{"compound": "VW₃", "space_group": "Fm3̄m", "method": "PET-OMat-S (machine-learned potential)", "energy of mixing from V and W in the Im-3m structure [meV/atom]": -82.30}